Relaxed structures from a DFT study of a free-standing (001) film of 6 cation layers cut from α-PbO2-type (Pbcn) SnO2; indexed on a 4.7 × 5.7 × 5.2 Å cell, bare

They can include metastable forms, forms that only their symmetry keeps from distorting, and reference structures, such as a clean host or a free molecule. Many lattices were held, and may come from another functional. Learned potentials proposed many of the starting structures, and made any amorphous part.

A film (24 O and 12 Sn atoms), relaxed in r2SCAN+rVV10:
36
Lattice="4.7244 0 0 0 5.7302 0 0 0 29" pbc="T T F"
O 3.829 1.411 7.023
O 3.255 4.276 7.023
Sn 2.547 0.155 7.914
Sn 4.537 3.02 7.914
O 1.433 1.844 8.639
O 0.927 4.709 8.639
O 3.33 0.379 9.768
O 3.755 3.245 9.768
Sn 2.331 2 10.54
Sn 0.029 4.865 10.54
O 0.991 0.73 11.407
O 1.369 3.595 11.407
O 3.394 2.218 12.318
O 3.691 5.083 12.318
Sn 4.697 0.952 13.201
Sn 2.387 3.817 13.2
O 1.25 2.273 14.076
O 1.11 5.139 14.076
O 3.612 0.59 14.924
O 3.473 3.455 14.924
Sn 2.335 1.911 15.799
Sn 0.025 4.776 15.799
O 1.032 0.646 16.682
O 1.329 3.511 16.682
O 3.354 2.134 17.593
O 3.732 4.999 17.593
Sn 4.693 0.863 18.46
Sn 2.392 3.728 18.46
O 0.968 2.484 19.232
O 1.393 5.349 19.232
O 3.796 1.02 20.36
O 3.29 3.885 20.36
Sn 0.186 2.709 21.086
Sn 2.176 5.574 21.086
O 1.467 1.452 21.977
O 0.894 4.317 21.977

A film (24 O and 12 Sn atoms), relaxed in r2SCAN+rVV10:
36
Lattice="4.7244 0 0 0 5.7302 0 0 0 28.9" pbc="T T F"
O 3.832 1.005 6.977
O 3.257 3.87 6.978
Sn 4.54 2.614 7.869
Sn 2.548 5.479 7.869
O 1.435 1.437 8.595
O 0.929 4.302 8.595
O 3.757 2.838 9.722
O 3.332 5.703 9.722
Sn 2.334 1.593 10.495
Sn 0.03 4.458 10.495
O 0.995 0.321 11.362
O 1.369 3.186 11.362
O 3.397 1.812 12.273
O 3.692 4.677 12.273
Sn 4.703 0.545 13.155
Sn 2.386 3.41 13.155
O 1.254 1.864 14.038
O 1.11 4.729 14.038
O 3.629 0.197 14.88
O 3.459 3.062 14.88
Sn 2.345 1.504 15.761
Sn 0.018 4.369 15.761
O 1.072 0.208 16.658
O 1.292 3.073 16.658
O 3.461 1.836 17.489
O 3.627 4.702 17.488
Sn 4.69 0.512 18.392
Sn 2.398 3.377 18.392
O 1.277 1.814 19.198
O 1.086 4.679 19.198
O 3.753 0.269 20.255
O 3.335 3.134 20.255
Sn 2.16 1.482 20.997
Sn 0.204 4.347 20.997
O 0.943 2.776 21.922
O 1.42 5.641 21.923
